Simulation summary

Task: estimate the PBEsol result for tetragonal YbCo2Ga2 (I4/mmm) ((001) biaxial strain, ε = -2%) (remark: doubtful: the average over energy may be far from the value at the Fermi level itself, and can even change the other way).
Answer: electronic density of states near the Fermi level (within about 0.2 eV) 2.111 states/eV per atom

Task: estimate the rSCAN result for rhombohedral Mg3Pt2Cd2 (R-3m) (in the unit cell of Mg3Pt2In2).
Answer: electronic density of states near the Fermi level (within about 0.2 eV) 0.345 states/eV per atom

Task: estimate the v2-sregTM result for trigonal CuAg2In2 (P-3m1).
Answer: electronic density of states near the Fermi level (within about 0.2 eV) 0.249 states/eV per atom

Task: estimate the HSE06+D3(BJ) result for trigonal NbTiMoS6 (P3m1) ((0001) biaxial strain, ε = -2%).
Answer: electronic density of states near the Fermi level (within about 0.2 eV) 0.234 states/eV per atom, strain energy 12.68 meV/atom and mean in-plane normal stress in the tension-positive convention -6.095 GPa

Task: estimate the WC result for cubic YbPt (Pm-3m) ((111) biaxial strain, ε∥ = +2.4%, ε⊥ = 0) (remark: doubtful: the average over energy may be far from the value at the Fermi level itself, and can even change the other way).
Answer: electronic density of states near the Fermi level (within about 0.2 eV) 10.92 states/eV per atom

Task: estimate the r2SCAN result for LiMgPdSn-type MnFeCoGa ((001) biaxial strain, ε = +1.5%).
Answer: electronic density of states near the Fermi level (within about 0.2 eV) 0.673 states/eV per atom, ⟨vF⟩ 3.358 10⁵ m/s, spin polarization around the Fermi energy -39.80 %, largest local spin magnetic moment μ_spin 3.212 μB, strain energy -19.48 meV/atom and mean in-plane normal stress in the tension-positive convention -6.410 GPa

Q: What does SCAN give for monoclinic W2N3I3 (Pm) (remark: doubtful)?
A: The electronic density of states near the Fermi level (within about 0.2 eV) is 0.248 states/eV per atom.

Task: estimate the PBEsol result for rhombohedral VZrCN (R3m) (+0.5% uniaxial deformation along [0001]).
Answer: electronic density of states near the Fermi level (within about 0.2 eV) 0.433 states/eV per atom, ⟨vF⟩ 4.117 10⁵ m/s, strain energy 0.330 meV/atom and uniaxial normal stress (compression negative) 2.043 GPa

Q: What does BEEF-vdW give for Cu2CdGeSe2Te2 (Fmm2) (-1.6% uniaxial strain along [100])?
A: The electronic density of states near the Fermi level (within about 0.2 eV) is 0.082 states/eV per atom, the strain energy is 1.190 meV/atom and the uniaxial normal stress (compression negative) is -0.841 GPa.

Task: estimate the MS-PBEl result for tetragonal Co4Fe3Ni (P-4m2) (pressure: 3 GPa).
Answer: electronic density of states near the Fermi level (within about 0.2 eV) 0.613 states/eV per atom, spin polarization around the Fermi energy -53.84 % and largest local spin magnetic moment μ_spin 2.728 μB

Q: What does MS2 give for rhombohedral AgRu (R-3m)?
A: The electronic density of states near the Fermi level (within about 0.2 eV) is 1.274 states/eV per atom, the ⟨vF⟩ is 3.771 10⁵ m/s and the relative energy vs. the P4/mmm polymorph is -87.32 meV/atom.

Task: estimate the WC result for tetragonal La3SnN2 (I4/mmm).
Answer: electronic density of states near the Fermi level (within about 0.2 eV) 0.601 states/eV per atom